Calculated properties

At the LAK on r²SCAN geometries level, an O atom (bonded to 2 Ga and 1 Zn at 1.83 to 1.89 Å) in low-density non-crystalline InGaZnO4 (mass density 5.24 g/cm³) (sample 4, generated by quenching, no defect introduced) (remark: such values missed their lab check; a learned potential made the glass) shows a nuclear quadrupole coupling constant C_Q of ¹⁷O of 4.33 MHz.